DFT results

monoclinic zirconia (P21/c), titanium on the zirconium site (Ti_{Zr}), charge +2, spin 1, about C1 symmetry, nucleus: Zr with 7 O at 2.02 to 2.33 Å, 2.33 Å from the atom with the most spin by HSE06 (remark: hardly checked against measurements for such a metal; a lower, rearranged state exists; the isotropic part is numerically unsure by about 3 MHz; the isotropic part lacks core polarization) -> ⁹¹Zr isotropic hyperfine coupling constant 8.61 MHz